Simulation summary

We ran r²SCAN on Si: the Si(001) surface with 3 Ge and 2 H added, and 1 Si removed, structure 754a42 and found that its energy change from the start is -0.08 eV.